Within DFT (PBEsol), the (10-11) surface of Nb6Ni7 (R-3m) (4.1 Å film) is found to have a calculated band gap of 0.00 eV.
Within r2SCAN+SOC, the (110) surface plane of tetragonal ordered Ba0.5Ca0.5 (P4/nmm, no. 129) (d_slab = 9.9 Å) is found to have a density of electronic states g(E) within roughly 0.2 eV on either side of the Fermi level of 1.397 states/eV per atom.
Within r2SCAN+SOC, the (100) surface of Pt8Ge (I4/mmm) (8.3 Å film) is found to have a work function Φ of 5.12 eV.
monoclinic Mg4Ag5AuInHg (P2/m, no. 10) was studied in r2SCAN meta-GGA, where its density of electronic states g(E) within roughly 0.4 eV on either side of the Fermi level equals 0.233 states/eV per atom and its mixing energy relative to Mg4Ag6InHg and Mg4Au6InHg in the P2/m structure equals -2.488 meV per atom.
Within DFT (PBEsol), the (100) surface plane of tetragonal Ga2SbS4 (I4/m, no. 87) (d_slab = 7.2 Å) is found to have a work function Φ of 5.45 eV.
tetragonal FeCoPt4Ni2 (I4/mmm, no. 139) was studied in EAM (force field), where its elastic stiffness c44 equals 89.85 GPa, its ν (Hill average) equals 0.379, its longitudinal sound speed in the polycrystalline material equals 4.220 km s⁻¹, its transverse sound velocity vt of the polycrystalline aggregate equals 1.861 km s⁻¹ and its Debye temperature derived from elastic moduli equals 267.9 K.
monoclinic GaAl4P4Sb (C2, no. 5) was studied in GW (G0W0 from r2SCAN), where its calculated band gap equals 1.47 eV.
Si-site Pb in tetragonal Y2RuFeSi2 (P-4m2, no. 115) (on 1 of 8 sublattice sites) was studied in r2SCAN meta-GGA, where its lattice parameter a equals 4.168 Å, its lattice parameter c equals 6.565 Å, its average distance from the dopant site to its 4 nearest neighbors equals 2.686 Å and its volume change per atom equals 3.219 %.